Calculated properties

Calculations on gaseous ZrCl4(NH3) (name: amminetetrachlorozirconium) with ωB97M-V//ωB97X-D3(BJ) yield a Cl 3p share of the orbital emptied by vertical ionization of 99 % and a root-mean-square radius of the orbital emptied by vertical ionization of 2.1 Å. Calculations on gaseous MgFCl (name: chlorofluoromagnesium) with ωB97M-V//ωB97X-D3(BJ) yield a Cl 3p share of the orbital emptied by vertical ionization of 98 % and a root-mean-square radius of the orbital emptied by vertical ionization of 1.2 Å. Calculations on gaseous ZnCl2(NCMe) (name: (acetonitrile)dichlorozinc) with ωB97M-V//ωB97X-D3(BJ) yield a Cl 3p share of the orbital emptied by vertical ionization of 97 % and a root-mean-square radius of the orbital emptied by vertical ionization of 2.3 Å. With ωB97M-V//ωB97X-D3(BJ), we obtain for gaseous AlCl3(NCMe) (name: (acetonitrile)trichloroaluminium) a Cl 3p share of the orbital emptied by vertical ionization of 100 % and a root-mean-square radius of the orbital emptied by vertical ionization of 2.3 Å. With ωB97M-V//ωB97X-D3(BJ), we obtain for gaseous RhOCl2 (name: dichlorooxorhodium) a Cl 3p share of the orbital emptied by vertical ionization of 57 %, a Rh 4d share of the orbital emptied by vertical ionization of 43 % and a root-mean-square radius of the orbital emptied by vertical ionization of 1.8 Å. With ωB97M-V//ωB97X-D3(BJ), we obtain for gaseous InHMeCl (name: chlorohydrido(methyl)indium) a Cl 3p share of the orbital emptied by vertical ionization of 42 %, a C 2p share of the orbital emptied by vertical ionization of 33 %, a H 1s share of the orbital emptied by vertical ionization of 16 %, a In 5p share of the orbital emptied by vertical ionization of 5 % and a root-mean-square radius of the orbital emptied by vertical ionization of 2.2 Å. With ωB97M-V//ωB97X-D3(BJ), we obtain for gaseous CuCl(C2H4) (name: chloro(ethylene)copper) a Cl 3p share of the orbital emptied by vertical ionization of 66 %, a Cu 3d share of the orbital emptied by vertical ionization of 33 % and a root-mean-square radius of the orbital emptied by vertical ionization of 1.5 Å. With ωB97M-V//ωB97X-D3(BJ), we obtain for gaseous TiCl4(PH3) (name: tetrachloro(phosphine)titanium) a Cl 3p share of the orbital emptied by vertical ionization of 55 %, a P 3p share of the orbital emptied by vertical ionization of 31 %, a P 3s share of the orbital emptied by vertical ionization of 8 %, a H 1s share of the orbital emptied by vertical ionization of 4 % and a root-mean-square radius of the orbital emptied by vertical ionization of 2.4 Å. Calculations on gaseous GeMe2Cl2 (name: dichlorodimethylgermane) with ωB97M-V//ωB97X-D3(BJ) yield a Cl 3p share of the orbital emptied by vertical ionization of 49 %, a C 2p share of the orbital emptied by vertical ionization of 40 % and a root-mean-square radius of the orbital emptied by vertical ionization of 2.2 Å. With ωB97M-V//ωB97X-D3(BJ), we obtain for gaseous SiMeCl3 (name: trichloro(methyl)silane) a Cl 3p share of the orbital emptied by vertical ionization of 85 %, a C 2p share of the orbital emptied by vertical ionization of 12 % and a root-mean-square radius of the orbital emptied by vertical ionization of 2.2 Å. With ωB97M-V//ωB97X-D3(BJ), we obtain for gaseous AlFCl2 (name: dichlorofluoroaluminium) a Cl 3p share of the orbital emptied by vertical ionization of 97 % and a root-mean-square radius of the orbital emptied by vertical ionization of 2.1 Å. Calculations on gaseous BCl3(SMe2) (name: trichloro(dimethyl sulfide)boron) with ωB97M-V//ωB97X-D3(BJ) yield a Cl 3p share of the orbital emptied by vertical ionization of 100 % and a root-mean-square radius of the orbital emptied by vertical ionization of 2.1 Å. With ωB97M-V//ωB97X-D3(BJ), we obtain for gaseous TaCl5(thf) (name: pentachloro(tetrahydrofuran)tantalum) a Cl 3p share of the orbital emptied by vertical ionization of 100 % and a root-mean-square radius of the orbital emptied by vertical ionization of 2.5 Å. With ωB97M-V//ωB97X-D3(BJ), we obtain for gaseous SiHFCl2 (name: dichlorofluorosilane) a Cl 3p share of the orbital emptied by vertical ionization of 98 % and a root-mean-square radius of the orbital emptied by vertical ionization of 2.0 Å. Calculations on gaseous TiCl4(AsH3) (name: (arsine)tetrachlorotitanium) with ωB97M-V//ωB97X-D3(BJ) yield a Cl 3p share of the orbital emptied by vertical ionization of 49 %, a As 4p share of the orbital emptied by vertical ionization of 33 %, a As 4s share of the orbital emptied by vertical ionization of 8 %, a H 1s share of the orbital emptied by vertical ionization of 7 % and a root-mean-square radius of the orbital emptied by vertical ionization of 2.4 Å. With ωB97M-V//ωB97X-D3(BJ), we obtain for gaseous GeHFCl2 (name: dichlorofluorogermane) a Cl 3p share of the orbital emptied by vertical ionization of 99 % and a root-mean-square radius of the orbital emptied by vertical ionization of 2.0 Å. Calculations on gaseous BCl3 (name: boron trichloride) with ωB97M-V//ωB97X-D3(BJ) yield a Cl 3p share of the orbital emptied by vertical ionization of 100 % and a root-mean-square radius of the orbital emptied by vertical ionization of 2.1 Å. Calculations on gaseous GaCl3(NCMe) (name: (acetonitrile)trichlorogallium) with ωB97M-V//ωB97X-D3(BJ) yield a Cl 3p share of the orbital emptied by vertical ionization of 100 % and a root-mean-square radius of the orbital emptied by vertical ionization of 2.4 Å. Calculations on gaseous GaMeCl2 (name: dichloro(methyl)gallium) with ωB97M-V//ωB97X-D3(BJ) yield a Cl 3p share of the orbital emptied by vertical ionization of 59 %, a C 2p share of the orbital emptied by vertical ionization of 33 % and a root-mean-square radius of the orbital emptied by vertical ionization of 2.2 Å. Calculations on gaseous AsHCl2 (name: dichloroarsine) with ωB97M-V//ωB97X-D3(BJ) yield a Cl 3p share of the orbital emptied by vertical ionization of 48 %, a As 4p share of the orbital emptied by vertical ionization of 29 %, a As 4s share of the orbital emptied by vertical ionization of 12 %, a H 1s share of the orbital emptied by vertical ionization of 10 % and a root-mean-square radius of the orbital emptied by vertical ionization of 1.9 Å. With ωB97M-V//ωB97X-D3(BJ), we obtain for gaseous BCl3(py) (name: trichloro(pyridine)boron) a Cl 3p share of the orbital emptied by vertical ionization of 100 % and a root-mean-square radius of the orbital emptied by vertical ionization of 2.1 Å. Calculations on gaseous TaCl4(O2CH) (name: tetrachloro(formato)tantalum) with ωB97M-V//ωB97X-D3(BJ) yield a Cl 3p share of the orbital emptied by vertical ionization of 92 %, a O 2p share of the orbital emptied by vertical ionization of 7 % and a root-mean-square radius of the orbital emptied by vertical ionization of 2.2 Å. Calculations on gaseous CuCl(C2Me2) (name: (2-butyne)chlorocopper) with ωB97M-V//ωB97X-D3(BJ) yield a Cl 3p share of the orbital emptied by vertical ionization of 46 %, a Cu 3d share of the orbital emptied by vertical ionization of 44 %, a C 2p share of the orbital emptied by vertical ionization of 8 % and a root-mean-square radius of the orbital emptied by vertical ionization of 1.7 Å.